DFT results

## thermal ALD of NbSi2 on Si-terminated NbSi2(10-12) from NbH3Cp2, then SiCl4, then H2, doses: 10 Pa for 2 s then 100 Pa for 10 s then 100 Pa for 10 s, with 5 s purges
a mean-field microkinetic model on RPBE//rev-vdW-DF2 (worse than guessing on published processes) results
remark: this model missed its lab check; the model has no sink for the precursor's carbon, so any that stays limits growth; saturation is unsure, as dense layers rebuild the surface; no growth of NbSi2; that may be false, as this functional puts deposition too far uphill
net growth per cycle of niobium at a deposition temperature of 100 °C: 0.00 atoms/nm²
net growth per cycle of silicon at a deposition temperature of 100 °C: 0.00 atoms/nm²
net growth per cycle of niobium at a deposition temperature of 200 °C: 0.00 atoms/nm²
net growth per cycle of silicon at a deposition temperature of 200 °C: 0.00 atoms/nm²
net growth per cycle of niobium at a deposition temperature of 300 °C: 0.00 atoms/nm²
net growth per cycle of silicon at a deposition temperature of 300 °C: 0.00 atoms/nm²